Simulation summary

Formula & Space group & System & Method & Remark & Result \\
\hline
Sc3Rb2CuO6 & C2/m & - & r²SCAN & doubtful: the cell and its end members may not have kept one structure & mixing energy relative to ScCuO$_2$ and ScRbO$_2$ in the R$\bar{3}$m structure 142.6 meV/atom \\
Na2InGaH4 & Amm2 & +2.4% uniaxial strain along [001], other dimensions held & HSE & - & calculated lowest direct band-gap energy E$_{dir}$ 1.489 eV; strain energy 1.183 meV/atom; uniaxial stress (+ tensile, − compressive) 0.943 GPa \\
In$_3$Zn$_3$As$_2$PTe$_3$ & Cm, no. 8 & - & MACE-MPA-0+D3(BJ) (machine-learned potential) & - & isotropic aggregate V$_S$ 2.000 km s⁻¹; Debye temperature from elastic constants 220.1 K \\
InSn$_2$Au & I$\bar{4}$m2, no. 119 & - & PET-OMat-S (machine-learned potential) & doubtful: the cell is unstable against strain in DFT & elastic constant C$_{11}$ 32.56 GPa; elastic constant C$_{12}$ 68.83 GPa; elastic constant C$_{13}$ 38.85 GPa; elastic constant C$_{33}$ 50.57 GPa; elastic constant C$_{44}$ -7.23 GPa \\